According to LDA (VWN), Mg3SnSTe2Se in Cm, no. 8 (remark: doubtful: it includes the strain energy of another functional's geometry) has a ΔH_mix relative to Mg3SnSSe3 (Cm) and Mg3SnSTe3 (Cm) of 20.24 meV atom⁻¹.